Computed values

Calculations on Ti5Nb3C2N6 (space group Pm) with r²SCAN yield a lattice constant a of 5.316 Å, a lattice constant b of 3.051 Å and a lattice constant c of 10.14 Å. With HSEsol, we obtain for a 2D form of Bi$_{4}$Sb$_{2}$Se$_{4}$Te$_{5}$ (space group Cm, #8) (2 ML) (remark: doubtful) an electron affinity of 4.6 eV. Calculations on Nb substituting for Ta in TaW6Mo (space group P4/mmm) (1 in 4) with r²SCAN+SOC yield a density of states within about 0.4 eV of the Fermi level of 0.370 states/eV per atom. Calculations on Ti$_{3}$Au$_{5}$(110) surface (space group P4/mmm, #123) (slab thickness = 12.0 Å) with r²SCAN yield a mean distance to the nearest neighbour of 2.744 Å, a distance between the film's outermost nuclei of 9.962 Å and a shortest distance between two atoms of 2.699 Å. Calculations on a lanthanum-for-calcium substitution (LaCa) in Ca$_{2}$MgCu$_{4}$Si$_{3}$ (space group C222, #21) (1 out of 6) with r²SCAN yield a substitution energy of -0.8 eV. Calculations on the (10-10) surface of CaMgSc2Zn4 (space group R-3m) (5.4 Å film) with HSE yield a calculated band gap of 0.0 eV. With PET-OMAD-S (machine-learned potential), we obtain for a zinc-for-gallium substitution (ZnGa) in Ti$_{10}$Ga$_{6}$C (space group P$\bar{3}$1m, #162) (1 out of 18) a substitution energy of 1.0 eV. Calculations on a molybdenum-for-lead substitution (MoPb) in rock-salt PbSe (space group Fm$\bar{3}$m, #225) (1 out of 16) with GGA-PBEsol (remark: doubtful: the moment doesn't fit the electron count, so bands are partly filled on this k-mesh) yield a net spin moment of the cell of 3 μB and a largest spin moment on one atom of 2.097 μB.